Calculated properties

According to DFT (r2SCAN), cubic CeO2 in Fm-3m (fluorite-type structure, in tension along [110], other stresses relaxed) (remark: past the first instability in r2SCAN) has a length of the most stretched Ce–O bond at 15% tensile strain of 2.584 Å, a length of the most stretched Ce–O bond at 17.5% tensile strain of 2.626 Å, a length of the most stretched Ce–O bond at 20% tensile strain of 2.669 Å, a length of the most stretched Ce–O bond at 22.5% tensile strain of 2.712 Å, a length of the most stretched Ce–O bond at 25% tensile strain of 2.756 Å and a length of the most stretched Ce–O bond at 27.5% tensile strain of 2.801 Å.